Simulation summary

We ran DFT-PBEsol on the Σ21 (541)[-111] symmetric tilt grain boundary in diamond-cubic Si (remark: from thin grains and few k-points, so it can be tenths of an eV off; the cell has a built-in field; may depend on the cell's size) and found that its topmost occupied level with respect to the bulk VBM is -0.05 eV and its lowest unoccupied level relative to the bulk conduction band minimum is 0.20 eV.

When a (221) twinning interface in monoclinic HfO2 is calculated with DFT-r2SCAN (remark: from thin grains and few k-points, so it can be tenths of an eV off; the two grains' band edges are offset, which narrows the gap), the topmost occupied level with respect to the bulk VBM is -0.02 eV and the lowest unoccupied level relative to the bulk conduction band minimum is -0.06 eV.

When a (102) twinning interface in monoclinic ZrO2 is calculated with DFT-PBEsol (remark: from thin grains and few k-points, so it can be tenths of an eV off), the topmost occupied level with respect to the bulk VBM is -0.05 eV and the lowest unoccupied level relative to the bulk conduction band minimum is 0.15 eV.

When the Σ9 (221)[1-10] symmetric tilt grain boundary in diamond-cubic Ge is calculated with DFT-r2SCAN (remark: from thin grains and few k-points, so it can be tenths of an eV off), the topmost occupied level with respect to the bulk VBM is -0.09 eV and the lowest unoccupied level relative to the bulk conduction band minimum is 0.26 eV.

We ran DFT-r2SCAN on the Σ35 (513)[11-2] symmetric tilt grain boundary in rock-salt MgO (remark: from thin grains and few k-points, so it can be tenths of an eV off; the two grains' band edges are offset, which narrows the gap) and found that its topmost occupied level with respect to the bulk VBM is 0.03 eV and its lowest unoccupied level relative to the bulk conduction band minimum is -1.17 eV.

When the twin boundary on the (-301) plane of β-Ga2O3 is calculated with DFT-PBEsol (remark: from thin grains and few k-points, so it can be tenths of an eV off), the topmost occupied level with respect to the bulk VBM is 0.16 eV and the lowest unoccupied level relative to the bulk conduction band minimum is -0.27 eV.

When the (10-11) twin boundary in corundum Al2O3 is calculated with DFT-r2SCAN (remark: from thin grains and few k-points, so it can be tenths of an eV off; the two grains' band edges are offset, which narrows the gap; a lower structure may exist), the topmost occupied level with respect to the bulk VBM is 0.38 eV and the lowest unoccupied level relative to the bulk conduction band minimum is -0.16 eV.

We ran DFT-PBEsol on the Σ3 (110) twist grain boundary in diamond-cubic C (remark: from thin grains and few k-points, so it can be tenths of an eV off) and found that its topmost occupied level with respect to the bulk VBM is -0.11 eV and its lowest unoccupied level relative to the bulk conduction band minimum is -0.09 eV.

We ran DFT-PBEsol on the Σ5 (310)[001] symmetric tilt grain boundary in rutile TiO2 (remark: from thin grains and few k-points, so it can be tenths of an eV off; may depend on the cell's size) and found that its topmost occupied level with respect to the bulk VBM is -0.11 eV and its lowest unoccupied level relative to the bulk conduction band minimum is 0.06 eV.

When the (211) twin boundary in rutile SnO2 is calculated with DFT-r2SCAN (remark: from thin grains and few k-points, so it can be tenths of an eV off), the topmost occupied level with respect to the bulk VBM is 0.57 eV and the lowest unoccupied level relative to the bulk conduction band minimum is -0.12 eV.